Within rev-vdW-DF2, an ordered monolayer of the phosphonic acid C10H6F17O3P (R-PO(OH)2 → RPO3H* + ½ H2, R = 1H,1H,2H,2H-perfluorodecyl) on adsorbate-free Mo(110) surface (2.86 molecules per nm², 1 per cell) (remark: this kind of calculation missed its lab check; such tilts were far too large) is found to have a tail tilt angle θ from the surface normal of 45 °.
Within rev-vdW-DF2, an ordered monolayer of the phosphonic acid C12H27O3P (R-PO(OH)2 → RPO3* + H2, R = dodecyl) on adsorbate-free Co(0001) surface (3.17 molecules per nm², 1 per cell) (remark: this kind of calculation missed its lab check; such tilts were far too large) is found to have a tail tilt angle θ from the surface normal of 56 °.